DFT results

An ordered monolayer of the amine C8H19N (R-NH2 → RNH2*, R = octyl) on clean Cu(111) (4.55 molecules per nm², 1 per cell) was studied in rev-vdW-DF2 (remark: not checked against measurements), where its reaction energy per molecule (from the uncoated surface and the gas, negative if favourable) equals -1.17 eV, its reaction energy per area (from the uncoated surface and the gas, negative if favourable) equals -5.4 eV/nm² and its work function of the uncoated surface equals 5.08 eV.